Simulation summary

| compound | symmetry | system | functional | remark | result |
|---|---|---|---|---|---|
| CaSb2SnO6 | R3 | - | GGA-PBEsol | without LO-TO splitting | highest zone-center phonon 660 cm-1 |
| MgNiO2 | I41/amd | - | MACE-MPA-0 (machine-learned potential) | not the ground state | lowest optical phonon at the zone centre (negative if imaginary) 172.1 cm⁻¹ |
| AuMgCu2 | P4/mmm | - | HSE06 | without LO-TO splitting | highest zone-center phonon 273 cm-1 |
| CdAg | P4/mmm | - | r²SCAN | - | density 9.773 g/cm³; mean distance to the nearest neighbour 2.943 Å; lattice constant a 3.068 Å; lattice constant c 3.975 Å; mean distance from the Ag site to its 12 nearest neighbours 2.984 Å |
| Ag3VTe4 | P-43m | -2% biaxial strain in the (110) plane | HSE06 | - | calculated smallest direct gap 1.438 eV; energy relative to the unstrained cell 2.538 meV/atom; mean in-plane stress, positive in tension -0.593 GPa |
| AlCsS2 | C2/c | uniaxial ε_[010] = +2.4%, ε⊥ = 0 | TASK | - | calculated band gap 5.64 eV |
| SnAgSb2 | Cmmm | - | HISS | - | mean Fermi velocity 9.380 10⁵ m/s |
| Zr6Si2Al | P-62m | on the lattice of Zr6Ga2Al | GGA-PBEsol | - | resistivity from phonons at 300 K (in the basal plane) 160.9 μΩ cm; resistivity from phonons at 300 K (along c) 55.27 μΩ cm; electron-phonon coupling constant λ 0.803; electrons' mean free path at 300 K 1.909 nm |
| germanium ditelluride | P21/c | - | rVV10 | - | lowest optical phonon at the zone centre (negative if imaginary) 25.35 cm⁻¹ |
| Cu2HgTiSe4 | I-42m | - | PET-OMat-S (machine-learned potential) | - | shear modulus (Hill average) 15.07 GPa; Young's modulus (Hill average) 41.63 GPa; elastic constant C11 70.86 GPa; elastic constant C12 52.08 GPa; elastic constant C13 52.39 GPa; elastic constant C33 72.47 GPa |
| AgScS2 | P3m1 | - | PET-MAD-S 1.6 (machine-learned potential) | - | shear modulus (Hill average) 17.76 GPa; Young's modulus (Hill average) 49.17 GPa; elastic constant C11 109.2 GPa; elastic constant C12 45.35 GPa; elastic constant C13 51.97 GPa; elastic constant C33 120.3 GPa |
| PbCd2MgSSe3 | Pm | - | r²SCAN | without LO-TO splitting | highest zone-center phonon 353 cm-1 |